formula; symmetry; method; volume [Å3/atom]
La2PdN2; I4/mmm; vdW-DF3-opt2; 17.7
ordered In0.5Al0.5P0.5Sb0.5; Cc; r²SCAN; 27.1